Simulation summary

We ran optB88-vdW on Ca₃Sn (0001) (P6₃/mmc) (5.6 Å film) (remark: doubtful: it includes the strain energy of another functional's geometry) and found that its surface energy is 0.75 J/m^2. When Mg₂LaPd₂ (100) (I4/mmm) (6.2 Å film) is calculated with r²SCAN, the surface energy is 1.04 J/m^2.